Simulation summary

PBEsol predicts that CsTaAs₂O₈ (space group C2/m) (+1% biaxial strain in the (010) plane) (remark: doubtful) has a mean electron mass of 0.98 electron masses.

WC predicts that BaSiO₃ (space group Pm3̄m) (on the lattice of SrSiO3) has a mean electron mass of 0.32 electron masses.

r2SCAN gives ScAl₃BN₅ (space group R3m) a mean electron mass of 3.57 electron masses.

PBEsol gives SrHOBr (space group P63mc) a mean electron mass of 0.34 electron masses.

PBEsol gives Si₄Ge₃Sn (space group Pmm2) a mean electron mass of 0.27 electron masses.

r2SCAN+rVV10 gives indium gallium phosphide (InGa₃P₄) (space group P4̄m2) (on the lattice of InAl3P4) (remark: doubtful) a mean electron mass of 0.20 electron masses.

r2SCAN predicts that alpha-AgSbS2 (space group C2/c) (+2.4% biaxial strain in the (100) plane, other dimensions held) has a mean electron mass of 0.67 electron masses.

PBEsol predicts that zirconium molybdenum tungsten nitride (Zr₆MoWN₁₂) (space group Cm) (+1.5% uniaxial strain along [010]) has a mean electron mass of 0.89 electron masses.